DFT results

Calculations on the (110) face of Heusler DyAu₂In (9.8 Å slab) with PBEsol yield a mean nearest-neighbor separation of 2.941 Å, a vertical distance between the film's topmost and bottommost nuclei of 7.435 Å and a shortest interatomic distance d_min of 2.924 Å.
Calculations on the (010) surface of W4Mo4Cr (Fmmm) (4.7 Å film) with r2SCAN yield a mean nearest-neighbor separation of 2.476 Å, a vertical distance between the film's topmost and bottommost nuclei of 2.945 Å and a shortest interatomic distance d_min of 2.345 Å.
Calculations on the (010) face of AuAsTe₄ (C2/m, no. 12) (4.2 Å slab) with r2SCAN yield a mean nearest-neighbor separation of 2.635 Å, a vertical distance between the film's topmost and bottommost nuclei of 2.710 Å and a shortest interatomic distance d_min of 2.592 Å.
With r2SCAN, we obtain for the (101̄0) face of Nb₃V₃Pt₂ (R32, no. 155) (8.1 Å slab) a mean nearest-neighbor separation of 2.521 Å, a vertical distance between the film's topmost and bottommost nuclei of 6.791 Å and a shortest interatomic distance d_min of 2.375 Å.
Calculations on a (0001)-oriented slab of Mg₃Bi₂ (thickness ≈ 14 Å, As substituted for the outermost Bi) with PBEsol yield a mean nearest-neighbor separation of 2.801 Å, a vertical distance between the top and bottom atoms of 13.50 Å and a substituent–host NN distance in the slab of 2.517 Å.
Calculations on the (100) surface of RuCo2CuAl4 (I4/mmm) (7.9 Å film) with r2SCAN yield a mean nearest-neighbor separation of 2.463 Å, a vertical distance between the film's topmost and bottommost nuclei of 6.102 Å and a shortest interatomic distance d_min of 2.404 Å.
Calculations on the (100) face of Co₄Ni₈Cu (C2/m, no. 12) (11.6 Å slab) with r2SCAN yield a mean nearest-neighbor separation of 2.395 Å, a vertical distance between the film's topmost and bottommost nuclei of 10.98 Å and a shortest interatomic distance d_min of 2.319 Å.
Calculations on the (101̄0) face of YCuPb (P6₃mc, no. 186) (11.8 Å slab) with r2SCAN yield a mean nearest-neighbor separation of 2.779 Å, a vertical distance between the film's topmost and bottommost nuclei of 10.95 Å and a shortest interatomic distance d_min of 2.693 Å.
Calculations on the (110) face of Ir₂Co₂NiAl₅ (P2/m, no. 10) (5.3 Å slab) with r2SCAN yield a mean nearest-neighbor separation of 2.416 Å, a vertical distance between the film's topmost and bottommost nuclei of 4.549 Å and a shortest interatomic distance d_min of 2.316 Å.
With r2SCAN, we obtain for the (101̄0) face of Pd₆SnSb₂ (P6̄2m, no. 189) (6.4 Å slab) a mean nearest-neighbor separation of 2.665 Å, a vertical distance between the film's topmost and bottommost nuclei of 4.432 Å and a shortest interatomic distance d_min of 2.626 Å.
Calculations on the (010) face of double perovskite Y₂CoMnO₆ (8.3 Å slab) with r2SCAN yield a mean nearest-neighbor separation of 1.959 Å, a vertical distance between the film's topmost and bottommost nuclei of 7.319 Å and a shortest interatomic distance d_min of 1.837 Å.
Calculations on the (112̄0) face of ordered Sc₀.₅In₀.₅N (P3m1, no. 156) (8.9 Å slab) with HSE06 yield a mean nearest-neighbor separation of 2.068 Å, a vertical distance between the film's topmost and bottommost nuclei of 7.210 Å and a shortest interatomic distance d_min of 1.947 Å.
With PBEsol, we obtain for the (0001) surface of Mn (P63/mmc) (9.9 Å film) a mean nearest-neighbor separation of 2.373 Å, a vertical distance between the film's topmost and bottommost nuclei of 7.789 Å and a shortest interatomic distance d_min of 2.353 Å.
Calculations on the (001) surface of CsLiI2 (P4/nmm) (10.5 Å film) with HSE06 yield a mean nearest-neighbor separation of 3.091 Å, a vertical distance between the film's topmost and bottommost nuclei of 7.315 Å and a shortest interatomic distance d_min of 2.693 Å.
With HSE06, we obtain for the (010) face of SrS₃ (Aea2, no. 41) (16.1 Å slab) a mean nearest-neighbor separation of 2.298 Å, a vertical distance between the film's topmost and bottommost nuclei of 14.87 Å and a shortest interatomic distance d_min of 2.063 Å.
With r2SCAN, we obtain for the (100) surface of CaNiAgGe (P4/nmm) (3.9 Å film) a mean nearest-neighbor separation of 2.478 Å, a vertical distance between the film's topmost and bottommost nuclei of 2.864 Å and a shortest interatomic distance d_min of 2.217 Å.